Computed values

We ran RPA@r2SCAN on TiAuCu2 [Fm-3m] (remark: doubtful: the cell and its end members may not have kept one structure) and found that its energy of mixing from AuCu and TiCu in the P4/mmm structure is -144.0 meV/atom.